First-principles data

[r²SCAN] BiLaO6Sr2 in P21/c, monoclinic: electron self-trapping energy = 0.56 eV, separation between the self-trapped electron level and the bottom of the conduction band = 1.56 eV, energy level below the CBM of an electron self-trapped on Bi = 1.56 eV
[r²SCAN] Ge5Li4O12 in P-1, triclinic (remark: no self-trapped carrier was found): electron self-trapping energy = 0.00 eV, electron self-trapping energy at a metal or metalloid site = 0.00 eV
[r²SCAN] AlO4Ta in C2/m, monoclinic: electron self-trapping energy = 0.39 eV, separation between the self-trapped electron level and the bottom of the conduction band = 1.32 eV
[r²SCAN] LiSbO3 in Pnna (remark: no self-trapped carrier was found): electron self-trapping energy = 0.00 eV, electron self-trapping energy at a metal or metalloid site = 0.00 eV
[r²SCAN] NaO8Ta3 in Ibam, orthorhombic (remark: no self-trapped carrier was found): electron self-trapping energy = 0.00 eV
[r²SCAN] tetragonal perovskite HfO3Sr (remark: no self-trapped carrier was found): electron self-trapping energy = 0.00 eV, electron self-trapping energy at a metal or metalloid site = 0.00 eV
[r²SCAN] Ba3In2O5Te in P4/mmm (remark: no self-trapped carrier was found): electron self-trapping energy = 0.00 eV
[r²SCAN] GaLiO2 in Pna21, orthorhombic (remark: no self-trapped carrier was found): electron self-trapping energy = 0.00 eV
[r²SCAN] InMg2N4Sb in Pmn21, orthorhombic (remark: no self-trapped carrier was found): electron self-trapping energy = 0.00 eV, electron self-trapping energy at a metal or metalloid site = 0.00 eV
[r²SCAN] Ba4O10Zr3 in I4/mmm, tetragonal (remark: no self-trapped carrier was found): electron self-trapping energy = 0.00 eV, electron self-trapping energy at a metal or metalloid site = 0.00 eV
[r²SCAN] BaBi2O6 in P-31m, trigonal (remark: no self-trapped carrier was found): electron self-trapping energy = 0.00 eV
[r²SCAN] macedonite (O3PbTi) (remark: no self-trapped carrier was found): electron self-trapping energy = 0.00 eV, electron self-trapping energy at a metal or metalloid site = 0.00 eV
[r²SCAN] Lu2Mo3O12 in Pbcn: electron self-trapping energy = 0.71 eV, separation between the self-trapped electron level and the bottom of the conduction band = 1.82 eV
[r²SCAN] BaSm2O4 in Pnma (remark: no self-trapped carrier was found): electron self-trapping energy = 0.00 eV
[r²SCAN] O4Pb3 in P42/mbc, tetragonal (remark: no self-trapped carrier was found): electron self-trapping energy = 0.00 eV, electron self-trapping energy at a metal or metalloid site = 0.00 eV
[r²SCAN] orthorhombic perovskite GaNdO3 (remark: no self-trapped carrier was found): electron self-trapping energy = 0.00 eV
[r²SCAN] Bi2Mg4O9 in P-3c1, trigonal (remark: no self-trapped carrier was found): electron self-trapping energy = 0.00 eV
[r²SCAN] NbO(PO4) in P4/nmm: electron self-trapping energy = 0.64 eV, separation between the self-trapped electron level and the bottom of the conduction band = 1.46 eV
[r²SCAN] M-type LuO4Ta in C2/c, monoclinic: electron self-trapping energy = 0.64 eV, separation between the self-trapped electron level and the bottom of the conduction band = 1.61 eV
[r²SCAN] monoclinic AlNbO4: electron self-trapping energy = 0.43 eV, separation between the self-trapped electron level and the bottom of the conduction band = 1.29 eV
[r²SCAN] rock salt BaO in Fm-3m, cubic (remark: no self-trapped carrier was found): electron self-trapping energy = 0.00 eV
[r2SCAN+rVV10] melilite-type Ba2Ge2OS6Zn (remark: no self-trapped carrier was found): electron self-trapping energy = 0.00 eV
[r²SCAN] orthorhombic perovskite CaHfO3 (remark: no self-trapped carrier was found): electron self-trapping energy = 0.00 eV, electron self-trapping energy at a metal or metalloid site = 0.00 eV
[r²SCAN] alpha-NaO3V in C2/c, monoclinic: electron self-trapping energy = 0.70 eV, separation between the self-trapped electron level and the bottom of the conduction band = 1.62 eV